Calculated properties

DFT (r2SCAN) predicts that orthorhombic VZrSi₂ [Pmmm] (on the lattice of NbVSi2) has a density of states within about 0.2 eV of the Fermi level of 0.571 states/eV per atom. DFT-PBE gives L11 CuPt [R-3m] (+1% biaxial strain in the (0001) plane) a density of states within about 0.2 eV of the Fermi level of 0.458 states/eV per atom, a mean Fermi velocity of 6.918 10⁵ m/s and a mean in-plane stress, positive in tension of 3.317 GPa.